Calculations on TlTaSe3 (Pnma, orthorhombic) with HISS yield a calculated band gap Eg of 1.14 eV.
With DFT (PBEsol), we obtain for Sc10Sb5As3Se2 (Pm, monoclinic) an E_form of -1.25 eV/atom.